Formula & Symmetry & System & Method & Remark & Result \\
\hline
LuSeO$_3$F & P2$_1$/m & - & hybrid DFT (HSE06) & - & calculated band gap 5.54 eV \\
MgZr3Pt2PdIn2 & Cm & neutral In-on-Zr antisite (13-fold site), 27-atom cell & hybrid DFT (HSE06) & - & density of states within about 0.4 eV of the Fermi level 0.369 states/eV per atom \\
(110)-oriented TiPd$_4$ surface & I4/m & 13.1 Å thick film & WC & doubtful: it includes the strain energy of another functional's geometry & surface energy 1.95 J/m² \\
AgCu2PS4 & Pmn21 & Te substituting for S (site 2 of 3), 1 in 16 & hybrid DFT (HSE06) & - & calculated widest gap near the Fermi level 2.278 eV; calculated gap between filled and empty levels 2.278 eV \\
Mg$_5$Zn$_2$In & Fmmm & gold replacing indium, 1/4 substitution & DFT (PBEsol) & - & substitution energy -1.26 eV \\
MgZn$_7$S$_7$Se & P3m1 & nitrogen replacing sulfur (site 6 of 7), 1/21 substitution & PET-OMat-S (machine-learned potential) & - & substitution energy 2.80 eV \\
(10$\bar{1}$1)-oriented CoNi surface & P$\bar{3}$m1 & 6.2 Å thick film & DFT (r2SCAN) & - & net moment 1.35 μB per atom \\
Hf$_2$Se$_3$Te & C2/m & - & DFT (r2SCAN) & - & density of states within about 0.4 eV of the Fermi level 0.124 states/eV per atom \\
InSbSe$_3$ & - & titanium replacing indium in a sheet, 1/4 substitution & EV93 & doubtful: the moment doesn't fit the electron count, so bands are partly filled on this k-mesh & net spin moment of the cell 0.779 μB; largest spin moment on one atom 0.636 μB \\
(11$\bar{2}$0)-oriented In$_4$GaAs$_3$Sb$_2$ surface & R3m & 4.4 Å thick film & HSE12+SOC & - & calculated smallest direct gap 2.329 eV \\
Rh2Co8Pt & C2/m & - & HISS & doubtful: the run may have ended in a false, metastable or unconverged electronic or spin state & density of states within about 0.4 eV of the Fermi level 0.252 states/eV per atom; spin polarisation near the Fermi level -18.08 %; largest spin moment on one atom 2.400 μB \\
ScAl$_5$N$_6$ & P$\bar{4}$m2 & neutral nitrogen vacancy (site 2 of 3), supercell of 48 atoms & hybrid DFT (HSE06) & doubtful & net spin moment of the cell 0.500 μB; largest spin moment on one atom 0.036 μB \\